Nb8Sn (space group Fmmm) by DFT (PBEsol) => elastic Debye temperature 317.3 K
Tl2ZnGeS4 (space group I-42m) by DFT-LDA => elastic Debye temperature 195.4 K